crystal & symmetry & system & functional & remark & result \\
\hline
Ba₆Ag₅Ga & #12 & point defect V_{Ag}[0] (site 1 of 3), 24-atom cell, chemical potentials of the pure elements & r2SCAN+SOC & doubtful: it includes the strain energy of another functional's geometry & defect formation energy 0.43 eV \\
Pd2Pt7AuAg & Cm & - & EAM (force field) & - & Voigt–Reuss–Hill shear modulus 58.14 GPa; Hill-averaged Young's modulus 162.2 GPa; Γ-point frequency of the computational cell's topmost phonon branch 182.0 cm-1; excess enthalpy over a mechanical mixture of C2/m Pd₂Au₈Ag and C2/m Pd₂Pt₈Ag 50.16 meV per atom; Poisson's ratio (Voigt–Reuss–Hill average) 0.395; longitudinal acoustic velocity (polycrystalline average) 4.216 km s⁻¹ \\
TaRuCoZn & #216 & - & r2SCAN+rVV10 & - & electronic density of states near the Fermi level (within about 0.2 eV) 0.127 states/eV per atom \\
WP₂ (tungsten diphosphide) & #12 & point defect Ir_{W}, 1/12 substitution & OFR2 & - & electronic density of states near the Fermi level (within about 0.4 eV) 0.295 states/eV per atom \\
SrPd₃P & #12 & point defect Pd_{Sr}[0], 30 atoms/cell & GGA-PBEsol & - & electronic density of states near the Fermi level (within about 0.4 eV) 0.493 states/eV per atom \\
MgCdO2 & Pmmn & neutral O vacancy (next to 4 Cd and 2 Mg), 32-atom cell, from the pure elements & GGA-PBEsol & - & defect formation energy 3.50 eV \\
Sr₂CuGe₂ & #12 & - & PET-OMat-S (machine-learned potential) & - & enthalpy of formation -0.49 eV per atom \\
LaFeAl₄ & #51 & point defect Cd_{Al} (next to 6 Al, 2 Fe and 4 La), 1/16 substitution & HISS & - & electronic density of states near the Fermi level (within about 0.4 eV) 0.350 states/eV per atom \\
(110)-oriented Zr₄AuAg surface & #123 & film thickness 9.2 Å & PET-OMAD-S (machine-learned potential) & - & surface energy γ 1.67 J/m^2 \\
cubic strontium titanate & - & point defect Lu_{Ti}, 1/8 substitution & GGA-PBEsol & - & substitution energy E_sub 2.87 eV \\
Cs₂PdSb₂ & #15 & point defect Ir_{Pd}, 1/6 substitution & r2SCAN+D3(BJ)-ATM & - & theoretical largest energy gap near the Fermi level 0.579 eV; theoretical ε(lowest unoccupied) − ε(highest occupied) 0.579 eV \\
BiSbSe₂Te & #160 & 2D form, number of layers: 2 & DFT-LDA & - & cleavage energy Ecl 0.42 J/m^2 \\
Pd₂B & #58 & point defect N_{B}, 1/8 substitution & MVS & - & electronic density of states near the Fermi level (within about 0.4 eV) 0.261 states/eV per atom \\
PtPd2Cu & Cmcm & (001) surface, 7.6 Å film & r2SCAN+rVV10 & doubtful: it includes the strain energy of another functional's geometry & surface energy γ 2.14 J/m^2 \\
(101̄0)-oriented YCoGa surface & #189 & film thickness 6.0 Å & HSE12s & - & electronic density of states near the Fermi level (within about 0.2 eV) 0.426 states/eV per atom \\
(110)-oriented In₂AlAs₃ surface & #20 & film thickness 11.3 Å & WC & - & ionisation energy 4.57 eV \\
HfMoSn₃Se₁₀ & #8 & 2D form, number of layers: 2 & r2SCAN+rVV10 & - & work function φ 5.69 eV \\
PdPtSe₂O₆ & #2 & - & rev-vdW-DF2 & - & hole effective mass (harmonic mean over directions) 2.418 mₑ; Voigt–Reuss–Hill shear modulus 14.18 GPa; Hill-averaged Young's modulus 36.69 GPa; Γ-point frequency of the computational cell's topmost phonon branch 731.5 cm-1; Poisson's ratio (Voigt–Reuss–Hill average) 0.294 \\
LaCu₂GaSn & #129 & point defect Cu_{La}[0], 30-atom cell, chemical potentials of the pure elements & PET-OMAD-S (machine-learned potential) & - & defect formation energy 3.38 eV \\
(110)-oriented Co₂Ni surface & #139 & film thickness 3.4 Å & r²SCAN & - & work function φ 4.63 eV \\
NaCaTa₂N₄ & #10 & - & GGA-PBEsol & - & average volume per atom 11.7 Å³/atom \\
MgLa2PtO6 & P21/c & Ca substituting for Mg, 1 in 4 & HSE & - & substitution energy E_sub 0.23 eV \\
Cd₂HfSnO₆ & #14 & - & SevenNet-0 (machine-learned potential) & - & bulk modulus K 164 GPa \\
K2TlAsCl6 & R3 & Sr substituting for K (site 1 of 2), 1 in 6 & r²SCAN & - & mean distance between the dopant and its 6 nearest neighbours 2.918 Å; per-atom volume change ΔV/V0 0.121 % \\